Calculated properties

Crystal	Space group	System	Theory	Remark	Result
process e⁻ + Si(SiH3)2 → Si(SiH3) + SiH3⁻ (dissociative attachment, gas phase)	-	-	ωB97M-V//ωB97X-D3(BJ)	not checked against measurements	thermodynamic energy threshold E_thr at 0 K 1.29 eV
gas-phase cleavage of VO(NH2)3⁺ into VO(NH2)2 and NH2 with charge retention on NH2	-	-	ωB97M-V//ωB97X-D3(BJ)	not checked against measurements; unsure, as CCSD(T) disagrees	dissociation energy at 0 K 5.51 eV
an isolated pair of neutral B and Ne atoms	-	lowest electronic state found, relative to the separate atoms	scalar-relativistic CCSD(T)	not checked against measurements	interaction potential at an internuclear distance of 0.05 Å 10371.8 eV; interaction potential at an internuclear distance of 0.07 Å 6650.6 eV; interaction potential at an internuclear distance of 0.1 Å 3994.2 eV; interaction potential at an internuclear distance of 0.125 Å 2816.4 eV; interaction potential at an internuclear distance of 0.15 Å 2070.7 eV; interaction potential at an internuclear distance of 0.2 Å 1223.5 eV
TaN	P-6m2, #187	WC-type structure, under a constant hydrostatic tension of 2 GPa, in tension along [0001], other stresses relaxed, stress and strain counted from the hydrostatic state	r2SCAN	past the first instability in r2SCAN	length of the most stretched Ta–N bond at 32.5% tensile strain 2.540 Å; length of the most stretched Ta–N bond at 35% tensile strain 2.568 Å; length of the most stretched Ta–N bond at 37.5% tensile strain 2.594 Å
(101)-oriented alpha-cristobalite SiO2 with 4.9 Q3 Si-OH surface sites per nm²	-	band of the O-H stretch of OH bonded to Si (one mode per cell) at the reacting site after the step O-H* + SiH3(NiPr2) → O-SiH3* + HNiPr2, 1.6 nm² cell	PBEsol	not checked against measurements; the product may have lower forms	IR intensity per cell from the dynamic dipole normal to the surface 72 km/mol
BP	F-43m, #216	inclusion of four hexagonally stacked layers on (111), both faces together, repeated every 50 Å	r2SCAN	not checked against measurements; a shift away from the gap comes only from the repetition	calculated decrease in band gap 0.100 eV; valence band maximum relative to that of the perfect crystal 0.140 eV; conduction band minimum relative to that of the pristine bulk 0.039 eV
amorphous InGaO_x (In/Ga = 2/1)	-	In atom (bonded to 4 O; 3.22 Å from the defect) at an O vacancy holding one H (charge +1; as H on metal; the missing O was bonded to 3 In and 1 Ga; nearest metals In at 2.1 Å, Ga at 2.1 Å, In at 2.4 Å, In at 2.6 Å and In at 3.3 Å)	LAK on r²SCAN geometries	such values missed their lab check, which had only other elements; a learned potential made the glass	quadrupole coupling constant C_Q of ¹¹⁵In 110 MHz
4H-SiC(0001), with one H on each top Si atom, after adsorbing 8.1 H per nm²	-	reaction 1/2 H2(g) → H(surface), 0.98 nm² cell	HSE06//r²SCAN+rVV10	r2SCAN+rVV10 missed its lab check on metals; a rebuilt layer, which a real surface needn't reach; on the hexagonally stacked one of this polytype's two terraces	mean energy change of the reaction on going from zero to this coverage 0.13 eV; coverage-averaged reaction energy, 6.1 nm⁻² → this coverage -0.04 eV
gas-phase reaction FeCl3 → FeCl2 + Cl	-	-	a collision-limit estimate on CCSD(T)//PBE0-D3(BJ)	not checked against measurements; a large T1 diagnostic	log10(k∞,max/s⁻¹) at 200 °C -10.6; log10(k∞,max/s⁻¹) at 300 °C -6.0; log10(k∞,max/s⁻¹) at 400 °C -2.7
amorphous In-Ga oxide (In:Ga = 1:1)	-	O atom (bonded to 3 In and 1 Ga; 3.31 Å from the defect) at an O vacancy holding two H (charge 0; as two H on metals; the missing O was bonded to 1 In and 2 Ga; nearest metals Ga at 1.9 Å, Ga at 2.0 Å, In at 2.2 Å, In at 3.2 Å and Ga at 3.2 Å)	r2SCAN	such values missed their lab check; a learned potential made the glass	¹⁷O C_Q -2.11 MHz; electric-field-gradient (EFG) asymmetry η 0.83
Hf(NMe2)4 adsorbed on a free monolayer of MoS2	-	coverage 0.72 per nm², intact	RPBE-D3//r²SCAN+rVV10	not checked against measurements	binding energy to the surface (negative if bound) -0.76 eV
beta-Ga2O3	C2/m, #12	oxygen divacancy, on the O site with 3 Ga neighbours at a mean 1.91 Å and the O site with 3 Ga neighbours at a mean 1.87 Å, net spin 1 μB at charge +3 and 0 μB at charge +2, in a metastable form at charge +3	HISS	one charge is never the lowest (negative U); the pair isn't bound at some charges; the host also self-traps holes; such values missed their lab check	vertical absorption energy for exciting a valence band electron to the defect at charge +3 3.22 eV